First-principles data

Ba2NiCuAs2 in P-6m2 by MACE-MPA-0 (machine-learned potential) → elastic tensor component C44 32.74 GPa, ν (Hill average) 0.230, longitudinal wave velocity of the polycrystalline aggregate 4.008 km s⁻¹, shear sound speed (polycrystalline) 2.373 km s⁻¹, θ_D^el 268.0 K
RbNiO6I in No. 149 by PET-OMAD-S (machine-learned potential) → elastic tensor component C44 15.23 GPa, ν (Hill average) 0.280, longitudinal wave velocity of the polycrystalline aggregate 4.635 km s⁻¹, shear sound speed (polycrystalline) 2.561 km s⁻¹, θ_D^el 340.7 K
ordered InAs0.25Sb0.75 in No. 121 by PBEsol → elastic tensor component C44 29.42 GPa, ν (Hill average) 0.295, estimated Vickers hardness (empirical correlation) 3.365 GPa, longitudinal wave velocity of the polycrystalline aggregate 3.658 km s⁻¹, shear sound speed (polycrystalline) 1.973 km s⁻¹, θ_D^el 205.2 K
NdCuIn3 in No. 107 by MACE-MPA-0 (machine-learned potential) → elastic tensor component C44 33.24 GPa, ν (Hill average) 0.308, longitudinal wave velocity of the polycrystalline aggregate 3.689 km s⁻¹, shear sound speed (polycrystalline) 1.943 km s⁻¹, θ_D^el 224.7 K
AgIn6Sn in No. 123 by MACE-MPA-0 (machine-learned potential) → elastic tensor component C44 7.54 GPa, ν (Hill average) 0.430, longitudinal wave velocity of the polycrystalline aggregate 2.531 km s⁻¹, shear sound speed (polycrystalline) 0.886 km s⁻¹, θ_D^el 101.5 K
CsCuSe in No. 194 by PET-MAD-S 1.6 (machine-learned potential) → elastic tensor component C44 16.39 GPa, ν (Hill average) 0.238, longitudinal wave velocity of the polycrystalline aggregate 3.446 km s⁻¹, shear sound speed (polycrystalline) 2.020 km s⁻¹, θ_D^el 218.1 K
HgZn6Te7 in I-4m2 by MACE-MPA-0 (machine-learned potential) → elastic tensor component C44 26.72 GPa, ν (Hill average) 0.309, longitudinal wave velocity of the polycrystalline aggregate 3.479 km s⁻¹, shear sound speed (polycrystalline) 1.827 km s⁻¹, θ_D^el 194.1 K
Ti4VGe3 in I4/mcm by PET-OMAD-S (machine-learned potential) → elastic tensor component C44 42.80 GPa, ν (Hill average) 0.290, longitudinal wave velocity of the polycrystalline aggregate 6.032 km s⁻¹, shear sound speed (polycrystalline) 3.281 km s⁻¹, θ_D^el 442.2 K
Ga3Al5PAs7 in R3m by MACE-MPA-0 (machine-learned potential) → elastic tensor component C44 31.49 GPa, ν (Hill average) 0.302, estimated Vickers hardness (empirical correlation) 5.471 GPa, longitudinal wave velocity of the polycrystalline aggregate 5.621 km s⁻¹, shear sound speed (polycrystalline) 2.995 km s⁻¹, θ_D^el 349.7 K
CaGa2S4 in I4/m by PET-MAD-S 1.6 (machine-learned potential) → elastic tensor component C44 14.77 GPa, ν (Hill average) 0.222, longitudinal wave velocity of the polycrystalline aggregate 4.258 km s⁻¹, shear sound speed (polycrystalline) 2.546 km s⁻¹, θ_D^el 291.8 K
Sr2AgAuBi2 in P-4m2 by PET-OMat-S (machine-learned potential) → elastic tensor component C44 16.77 GPa, ν (Hill average) 0.309, longitudinal wave velocity of the polycrystalline aggregate 2.900 km s⁻¹, shear sound speed (polycrystalline) 1.526 km s⁻¹, θ_D^el 161.5 K
ScPt2Hg in No. 123 by r²SCAN (remark: doubtful: differences from other cells or methods may come from unequal k-meshes, smearings or other settings) → elastic tensor component C44 40.04 GPa
Sc5Co4Pb in No. 123 by PBEsol → elastic tensor component C44 30.74 GPa, ν (Hill average) 0.312, longitudinal wave velocity of the polycrystalline aggregate 4.712 km s⁻¹, shear sound speed (polycrystalline) 2.462 km s⁻¹, θ_D^el 322.4 K
FePbTeO6 in P312 by PET-OMat-S (machine-learned potential) (remark: doubtful: it relaxed to a cell whose proportions differ from the given one's by over 8%) → elastic tensor component C44 46.63 GPa, ν (Hill average) 0.270, longitudinal wave velocity of the polycrystalline aggregate 4.840 km s⁻¹, shear sound speed (polycrystalline) 2.715 km s⁻¹, θ_D^el 377.2 K
B1 InSe, at 1.5 GPa by SG4 → elastic tensor component C44 12.53 GPa, ν (Hill average) 0.375, longitudinal wave velocity of the polycrystalline aggregate 3.704 km s⁻¹, shear sound speed (polycrystalline) 1.656 km s⁻¹, θ_D^el 193.6 K [experiment: InSe (hexagonal) at ambient pressure: Debye temperature = 190 K]
SrCa3Cu4 in P3m1 by PET-OMAD-S (machine-learned potential) → elastic tensor component C44 8.51 GPa, ν (Hill average) 0.300, longitudinal wave velocity of the polycrystalline aggregate 3.589 km s⁻¹, shear sound speed (polycrystalline) 1.920 km s⁻¹, θ_D^el 213.5 K
Ni7Pd2 in P-62m by PET-OMat-S (machine-learned potential) → elastic tensor component C44 14.29 GPa, ν (Hill average) 0.421, longitudinal wave velocity of the polycrystalline aggregate 4.843 km s⁻¹, shear sound speed (polycrystalline) 1.791 km s⁻¹, θ_D^el 263.9 K
CrMnPd6 in P4/mmm by PET-OMat-S (machine-learned potential) → elastic tensor component C44 85.66 GPa, ν (Hill average) 0.302, longitudinal wave velocity of the polycrystalline aggregate 4.452 km s⁻¹, shear sound speed (polycrystalline) 2.370 km s⁻¹, θ_D^el 320.1 K
Pb3CdSe2Te2 in R-3m by GFN1-xTB (tight binding) → elastic tensor component C44 34.64 GPa, ν (Hill average) 0.354, longitudinal wave velocity of the polycrystalline aggregate 3.464 km s⁻¹, shear sound speed (polycrystalline) 1.648 km s⁻¹, θ_D^el 182.4 K
Sr2In6Ge in P-3m1 by MACE-MPA-0 (machine-learned potential) → elastic tensor component C44 10.20 GPa, ν (Hill average) 0.393, longitudinal wave velocity of the polycrystalline aggregate 2.690 km s⁻¹, shear sound speed (polycrystalline) 1.129 km s⁻¹, θ_D^el 124.4 K
Sc2PdAg in Fm-3m by r²SCAN → elastic tensor component C44 37.74 GPa, ν (Hill average) 0.361, longitudinal wave velocity of the polycrystalline aggregate 4.708 km s⁻¹, shear sound speed (polycrystalline) 2.193 km s⁻¹, θ_D^el 276.1 K
Mg2LuBiO6 in No. 146 by MACE-MPA-0 (machine-learned potential) → elastic tensor component C44 71.94 GPa, ν (Hill average) 0.277, longitudinal wave velocity of the polycrystalline aggregate 5.659 km s⁻¹, shear sound speed (polycrystalline) 3.142 km s⁻¹, θ_D^el 449.8 K
ZnBi2Te in No. 160, on the lattice of ZnSb2Te by rev-vdW-DF2 → elastic tensor component C44 9.05 GPa, ν (Hill average) 0.375
TlNiInF6 in P312, on the lattice of TlNiGaF6 by PBEsol → elastic tensor component C44 16.85 GPa, largest local magnetic moment (spin contribution) 1.673 μ_B, ν (Hill average) 0.400, longitudinal wave velocity of the polycrystalline aggregate 3.467 km s⁻¹, shear sound speed (polycrystalline) 1.417 km s⁻¹, θ_D^el 190.0 K